Calculations on Zr6ON2 (space group Pnnm) with DFT-r2SCAN yield a compression modulus of 164 GPa. With r2SCAN+rVV10, we obtain for MoI3 (space group Pmmn) a compression modulus of 13 GPa. Calculations on Li4CuZnSi2 (space group P-4m2) with DFT-r2SCAN yield a compression modulus of 67 GPa. With DFT-r2SCAN, we obtain for cubic PbMoO3 a compression modulus of 195 GPa. With DFT-r2SCAN, we obtain for InO (space group Pnnm) a compression modulus of 19 GPa. Calculations on Cs2MgTe2 (space group Cmc2_1) with r2SCAN+rVV10 yield a compression modulus of 19 GPa. Calculations on Sr6Ca2YO9 (space group P-31m) with r2SCAN+rVV10 yield a compression modulus of 108 GPa. With r2SCAN+rVV10, we obtain for K2CaBi2 (space group P4/mbm) a compression modulus of 23 GPa.